First-principles data

Calculations on an O atom (bonded to 1 In, 1 Ga and 2 Zn; 3.21 Å from the defect) at an O vacancy holding one H (charge +1; as H on metal; the missing O was bonded to 3 Ga and 1 Zn; nearest metals Ga at 2.1 Å, Zn at 2.2 Å, Ga at 2.4 Å, Ga at 2.5 Å and Ga at 3.1 Å) in underdense amorphous InGaZnO₄ of density 5.53 g/cm³ with DFT (r2SCAN) (remark: such values missed their lab check; a learned potential made the glass; the structure isn't a minimum in HSE06) yield a quadrupole coupling C_Q of ¹⁷O of 2.03 MHz and a field-gradient asymmetry η of 0.34.